DFT results

At the DFT (r2SCAN) level, an O atom (bonded to 2 In and 1 Ga; 3.21 Å from the defect) at interstitial H (charge +1; as a hydroxyl; nearest metals In at 2.6 Å, In at 2.6 Å, In at 2.7 Å, Ga at 2.8 Å and Ga at 2.8 Å) in amorphous InGaZnO4 with a low mass density of 5.53 g cm⁻³ (remark: not checked against measurements; a learned potential made the glass; includes a lasting rearrangement of the glass; without the cell's charged background, about 0.2 eV higher per unit of positive charge; with the core hole its sign may differ) shows an initial-state O 1s binding energy relative to the average for oxygen in the defect-free film of -0.17 eV and an O 1s BE shift (initial state only, same atom, defective minus pristine) of -0.14 eV.